| crystal | space group | functional | result |
|---|---|---|---|
| MnCrNbO₆ | No. 102 | r2SCAN+U | average QTAIM charge of Mn 2.06 e; average QTAIM charge of Cr 1.94 e; average QTAIM charge of Nb 2.90 e; average QTAIM charge of O -1.15 e |
| Ca₂Pd₅Zn₁₂ | No. 166 | r2SCAN meta-GGA | average QTAIM charge of Ca 1.41 e; average QTAIM charge of Pd -0.60 e; average QTAIM charge of Zn 0.01 e |
| La2Pd3Al5 | Ibam | r2SCAN meta-GGA | average QTAIM charge of La 1.45 e; average QTAIM charge of Pd -2.31 e; average QTAIM charge of Al 0.81 e |
| RuRhAl₂ | No. 123 | r2SCAN meta-GGA | average QTAIM charge of Ru -2.16 e; average QTAIM charge of Rh -2.00 e; average QTAIM charge of Al 2.08 e |